pair of bare W(110) and, as its reference, amorphous Ta2O5 with 4.7 OH/nm², initial uptake of tetrakis(dimethylamido)hafnium after the inhibitor trimethoxy(propyl)silane (100 Pa; a full layer wherever it stays), gas-phase precursor at a pressure of 10 Pa | transition-state theory on rev-vdW-DF2//r2SCAN+rVV10 (no better than guessing on published processes) (remark: this method missed its lab check on sticking probabilities; first steps on ideal surfaces, not a film's selectivity; one patch of a glass that a learned potential made; the slab has a lower form; this approach missed its lab check on selectivity; uptake on Ta2O5 may be too high) | base-10 logarithm of the uptake rate on W(110) relative to Ta2O5 at 150 °C -18.4